First-principles data

formula & space group & system & theory & remark & result \\
\hline
NiCu & #187 & - & r²SCAN & - & mean Fermi velocity 3.916 10⁵ m/s \\
Pt$_{3}$Ag & #65 & - & r²SCAN & doubtful & mean Fermi velocity 5.067 10⁵ m/s \\
PdCuCoSn & #156 & - & LDA & - & mean Fermi velocity 1.662 10⁵ m/s \\
AuIn3 & C2/m & -2.25% biaxial strain in the (001) plane, other dimensions held & PBEsol & doubtful & mean Fermi velocity 9.795 10⁵ m/s; energy relative to the unstrained cell 7.524 meV/atom \\
B2 AuZn & - & - & LDA & doubtful & mean Fermi velocity 14.84 10⁵ m/s \\
CuPt & #123 & P = 4.5 GPa & vdW-DF2 & - & mean Fermi velocity 4.316 10⁵ m/s \\
L12 Pd$_{3}$Au & - & biaxially strained by +2% in the (110) plane, cell otherwise fixed & PW91 & doubtful & mean Fermi velocity 2.397 10⁵ m/s \\
IrCo & #166 & - & PBEsol & not the ground state & mean Fermi velocity 3.985 10⁵ m/s; spin polarisation near the Fermi level -5.90 %; largest spin moment on one atom 1.290 μB \\
InSn$_{3}$ & #225 & - & r²SCAN & doubtful & mean Fermi velocity 11.00 10⁵ m/s \\
WC & #186 & - & RPBE & doubtful & mean Fermi velocity 3.423 10⁵ m/s \\
BaZrO$_{2}$ & #160 & -3% [0001] uniaxial strain, lateral dimensions fixed & PBE & - & mean Fermi velocity 1.861 10⁵ m/s; energy relative to the unstrained cell 5.868 meV/atom; uniaxial stress, positive in tension -2.770 GPa \\
TaWC$_{2}$ & #166 & uniaxially strained by +1.2% along [1-100] & PBE & - & mean Fermi velocity 7.172 10⁵ m/s; energy relative to the unstrained cell 2.233 meV/atom; uniaxial stress, positive in tension 5.314 GPa \\
B2 CuZr & - & biaxially strained by +3% in the (111) plane & PBE & - & mean Fermi velocity 3.008 10⁵ m/s; spin polarisation near the Fermi level -12.12 %; largest spin moment on one atom 0.219 μB; energy relative to the unstrained cell 16.45 meV/atom; mean in-plane stress, positive in tension 5.129 GPa \\
TaNbAsP & #44 & - & LDA & doubtful & mean Fermi velocity 3.306 10⁵ m/s \\
MoAg & #65 & - & PBE & doubtful & mean Fermi velocity 5.034 10⁵ m/s \\
NbAlN$_{2}$ & #164 & biaxially strained by -2.4% in the (0001) plane & r²SCAN & doubtful & mean Fermi velocity 4.732 10⁵ m/s \\